First-principles data

Sn2SiGeO8 (Immm), biaxially strained by +2% in the (001) plane | GGA-PBEsol | electron effective mass: 0.15 m0
low cristobalite (silica) | GGA-PBEsol | electron effective mass: 0.54 m0 [measured: SiO2 (amorphous): electron mass 0.5 m_e (film, tunnelling effective mass, thermally grown thin oxide, Fowler-Nordheim tunnelling)]
PtCu2Al3 (P4/mmm) | PET-OMat-S (machine-learned potential) (remark: without LO-TO splitting) | highest phonon wavenumber at q = 0 (without LO–TO splitting): 341 cm⁻¹
indium bismuthide (InBi) (P4/nmm), under uniaxial strain of -1.2% in the [001] direction | GGA-PBE | avg. transverse strain εT: 0.341 %